Computed values

Crystal, Symmetry, Functional, Result
PtSi2P4, #164, r2SCAN+rVV10, density 4.34 g/cm³; energy above the convex hull of competing phases 153 meV/atom; cohesive energy 4.56 eV/atom
TiTa2AgZnSn2Ge, P4, DFT-r2SCAN, ΔEf -0.14 eV/atom
Sr2Au2SbAs, #59, r2SCAN+rVV10, density 8.15 g/cm³; energy above the convex hull of competing phases 8 meV/atom; cohesive energy 3.91 eV/atom; DOS(EF) 0.03 per eV per atom
Ca3ZrO5, #58, DFT-r2SCAN, ΔEf -3.36 eV/atom